rhombohedral V5Mo2 in R-3m was studied in PET-OMat-S (machine-learned potential), where its formation energy per atom equals -0.08 eV atom⁻¹. CaNiSi2 in P63/mmc was studied in SOGGA (remark: without LO-TO splitting), where its top zone-centre optical mode equals 363 cm-1.